Calculated properties

Within DFT (r2SCAN), K2PbZr3O8 (space group R3m) is found to have an average electron effective mass of 1.90 m₀.
Within DFT (r2SCAN), InCo2Ta2 (space group P4/mbm, no. 127) is found to have an absolute local spin moment on Co including SOC of 1.01 μB.
Within r²SCAN+rVV10, C18H15FO (space group Pc) is found to have a shear modulus G of 4.7 GPa, an elastic modulus (E) of 12.6 GPa, a Poisson's ratio ν of 0.33, a density ρ of 1.38 g/cm³, an inverse volume compressibility of 11.6 GPa and a universal anisotropy factor AU of 2.7.
Within r²SCAN+rVV10, TaCrS4 (space group P2/m, no. 10) is found to have a d ln M/d ln V of 0.16 and an inverse volume compressibility of 30.9 GPa.
Within DFT (r2SCAN), Y5P4O (space group I4, no. 79) is found to have a bulk modulus K of 84 GPa.
Ga2CuY (space group Cmcm, no. 63) was studied in DFT (r2SCAN), where its calculated bandgap energy equals 0.00 eV.
CuC10N2H6I4Br2 (space group P-1, no. 2) was studied in r²SCAN+rVV10, where its density of states effective mass for electrons equals 5.5 m₀, its conduction band effective density of states Nc at 300 K equals 3.2e+20 cm⁻³, its separation between the lowest conduction band and the next one of the same spin equals 1.64 eV, its energy separation to the opposite-spin conduction band minimum equals 1.69 eV, its hole mass equals 7.4 m₀ and its m*_DOS,h equals 6.0 m₀.
Sn3Ti4Hf2C3 (space group C2/c, no. 15) was studied in DFT (r2SCAN), where its Fermi-level DOS including spin-orbit effects equals 0.42 per eV per atom.
Ti3K5F14 (space group P4/mnc, no. 128) was studied in r²SCAN+U, where its elastic constant C11 equals 63.2 GPa, its elastic constant C12 equals 2.1 GPa, its elastic constant C13 equals 24.9 GPa, its elastic constant C33 equals 59.0 GPa, its elastic constant C44 equals 16.1 GPa and its elastic constant C66 equals 14.4 GPa.
Ca2SiSe4 (space group Ama2, no. 40) was studied in r²SCAN+rVV10, where its ⟨q_Bader⟩(Ca) equals 1.52 e, its ⟨q_Bader⟩(Si) equals 2.23 e and its ⟨q_Bader⟩(Se) equals -1.32 e.
Within DFT (r2SCAN), bismuth trifluoride (space group P6_3/mmc, no. 194) is found to have an E_hull of 40 meV per atom, an atomisation energy per atom of 3.80 eV per atom, a density ρ of 8.57 g/cm³ and a formation energy per atom including spin-orbit coupling of -2.413 eV per atom. When BiF3 (phase not stated) is measured, the cohesive energy is 3.47 eV per atom (heats of formation), the density is 8.3 g/cm³ and the formation enthalpy is -216 kcal/mol, or -2.34 eV/atom (298 K).
Within DFT (r2SCAN), Ga3Au3Sr (space group Pmmn, no. 59) is found to have a first-neighbor distance r(Au–Ga) of 2.55 Å and a first-neighbor distance r(Sr–Au) of 3.27 Å.
Fe3Na5F14 (space group P2_1/c, no. 14) was studied in r²SCAN+U, where its density of states effective mass for electrons equals 18 m₀, its conduction band effective density of states Nc at 300 K equals 2e+21 cm⁻³, its separation between the lowest conduction band and the next one of the same spin equals 0.00 eV, its energy separation to the opposite-spin conduction band minimum equals 0.25 eV, its hole mass equals 36 m₀ and its m*_DOS,h equals 12 m₀.
K2U3O20I4 (space group P-1, no. 2) was studied in DFT (r2SCAN), where its ⟨q_Bader⟩(K) equals 0.90 e, its ⟨q_Bader⟩(U) equals 3.06 e, its ⟨q_Bader⟩(I) equals 2.73 e and its ⟨q_Bader⟩(O) equals -1.09 e.
V3SeBr7 (space group Cm, no. 8) was studied in r²SCAN+U+rVV10, where its net magnetization equals 0.55 Bohr magnetons per atom.
PtBi2CaO6 (space group R3, no. 146) was studied in hybrid DFT (HSE06), where its calculated bandgap energy equals 2.72 eV.